* TaPbCSn (P3m1): rev-vdW-DF2 ΔHf 1.07 eV/atom
* SnCSi6 (P-42m): rev-vdW-DF2 ΔHf 0.32 eV/atom
* Tm4Zr5Fe2As4 (P4/mbm): DFT (PBE) ΔHf -0.69 eV/atom
* La₂Ag₃Au₃Al₄ (Amm2): DFT (PBE) ΔHf -0.53 eV/atom